DFT results

compound & space group & case & theory & remark & result \\
\hline
wurtzite GaN & P63mc & Mg on Ga's site next to P on N's site & r²SCAN & Mg_Ga–P_N(+5) may not be converged; Mg_Ga–P_N can rearrange into a lower defect & (+5/0) defect level above the top of the valence band 0.01 eV \\
(100)-oriented Cu$_{2}$MgSiSe$_{2}$S$_{2}$ surface & C2 & top layer half a plane of Cu, then SeS, from the bulk band edges & r²SCAN & - & electron affinity 3.24 eV \\
Hf0.75Mn0.25B2 & P6/mmm & random alloy & r²SCAN & - & volume 9.6 Å3/atom \\
baddeleyite-type HfO$_{2}$ & - & Sr-Al pair (Sr$_\text{Hf}$–Al$_\text{Hf}$) & HSE & the host may rearrange around Al_Hf–Sr_Hf(+1); a lower state of Al_Hf–Sr_Hf(+1) may be missing; the host may rearrange around Al_Hf–Sr_Hf(0) & (+1/0) defect level above the top of the valence band 0.30 eV; (+1/0) defect level below the bottom of the conduction band 5.39 eV \\